First-principles data

When K2CoO3 (Cmcm) is calculated with r²SCAN+U, the dNN(Co–O) is 1.78 Å and the dNN(K–O) is 2.69 Å.
We ran r2SCAN on Au₇Ga (Fm-3m, No. 225) and found that its Au–Au nearest-neighbor distance is 2.91 Å and its dNN(Au–Ga) is 2.91 Å.
When Pa₂MoSi₂ (P4/mbm, No. 127) is calculated with r2SCAN, the Si–Si nearest-neighbor distance is 2.42 Å, the dNN(Mo–Si) is 2.66 Å and the dNN(Pa–Si) is 2.85 Å.
When ZrRh4Zn2Ge (P4/mmm) is calculated with r2SCAN, the dNN(Rh–Ge) is 2.58 Å, the dNN(Rh–Zn) is 2.58 Å and the dNN(Zr–Rh) is 2.73 Å.
When Na₃PaCl₇ (Cm, No. 8) is calculated with r²SCAN+rVV10, the dNN(Pa–Cl) is 2.65 Å and the dNN(Na–Cl) is 2.70 Å.
When AuCrGeS₃ (Cmcm, No. 63) is calculated with r2SCAN, the dNN(Au–S) is 2.34 Å, the dNN(Cr–S) is 2.42 Å and the dNN(Ge–S) is 2.47 Å.
We ran r²SCAN+rVV10 on InNb₄Te₄Se₄ (R3m, No. 160) and found that its dNN(Nb–Se) is 2.54 Å and its dNN(In–Te) is 2.68 Å.
We ran r2SCAN on Dy₃Co₆Sn₅ (Immm, No. 71) and found that its Co–Co nearest-neighbor distance is 2.52 Å, its dNN(Co–Sn) is 2.57 Å and its dNN(Dy–Co) is 3.00 Å.
When SmDyNBrCl₂ (C2/m, No. 12) is calculated with r²SCAN+rVV10, the dNN(Dy–N) is 2.23 Å, the dNN(Sm–N) is 2.35 Å, the dNN(Dy–Cl) is 2.73 Å and the dNN(Sm–Br) is 2.98 Å.
When Pt6ZnGa8 (R-3) is calculated with r2SCAN, the dNN(Pt–Ga) is 2.50 Å and the dNN(Pt–Zn) is 2.63 Å.
When LaMg₂Sb₂ (Cmcm, No. 63) is calculated with r²SCAN+rVV10, the dNN(Mg–Sb) is 2.96 Å, the Sb–Sb nearest-neighbor distance is 3.11 Å and the dNN(La–Sb) is 3.33 Å.
When ErTmAg₂Te₄ (Cmm2, No. 35) is calculated with r²SCAN+rVV10, the dNN(Ag–Te) is 2.86 Å, the dNN(Tm–Te) is 2.99 Å and the dNN(Er–Te) is 3.00 Å.
When Ni6AsP (Amm2) is calculated with r2SCAN, the dNN(Ni–P) is 2.23 Å and the dNN(Ni–As) is 2.34 Å.
When CaAg₆Zn₆ (Immm, No. 71) is calculated with r2SCAN, the Zn–Zn nearest-neighbor distance is 2.57 Å, the dNN(Ag–Zn) is 2.69 Å, the Ag–Ag nearest-neighbor distance is 2.77 Å and the dNN(Ca–Ag) is 3.14 Å.
When MgPd2Sb (P4/mmm) is calculated with r2SCAN, the dNN(Mg–Pd) is 2.83 Å and the dNN(Pd–Sb) is 2.83 Å.
We ran r2SCAN on SrCu3Si (Imma) and found that its dNN(Cu–Si) is 2.34 Å and its dNN(Sr–Cu) is 3.07 Å.
We ran r2SCAN on Bi₂CuPdO₆ (P2₁/c, No. 14) and found that its dNN(Cu–O) is 1.94 Å, its dNN(Pd–O) is 2.01 Å and its dNN(Bi–O) is 2.28 Å.
When MgIn₂Ga₉ (P4/mmm, No. 123) is calculated with r2SCAN, the Ga–Ga nearest-neighbor distance is 2.79 Å, the dNN(Mg–Ga) is 2.79 Å and the dNN(In–Ga) is 2.98 Å.
When C₁₂H₂₄CaCl₂N₆O₇ (C2, No. 5) is calculated with r²SCAN+rVV10, the dNN(H–Cl) is 2.09 Å and the dNN(Ca–O) is 2.32 Å.
When Mg2NbPt3Sb3 (Cc) is calculated with r2SCAN, the dNN(Nb–Pt) is 2.61 Å, the dNN(Pt–Sb) is 2.70 Å and the dNN(Mg–Pt) is 2.74 Å.
When Nb2Rh5Ga (Pbam) is calculated with r2SCAN, the dNN(Rh–Ga) is 2.57 Å and the dNN(Nb–Rh) is 2.67 Å.
We ran r²SCAN+rVV10 on Sr2IrN (I-42d) and found that its dNN(Ir–N) is 1.89 Å and its dNN(Sr–N) is 2.74 Å.
When HfZr₂Zn₂ (P4/mbm, No. 127) is calculated with r2SCAN, the Zn–Zn nearest-neighbor distance is 2.57 Å, the dNN(Zr–Zn) is 2.76 Å and the dNN(Hf–Zn) is 3.01 Å.
When calcium pyroarsenate (P-1, No. 2) is calculated with r2SCAN, the dNN(As–O) is 1.66 Å and the dNN(Ca–O) is 2.30 Å.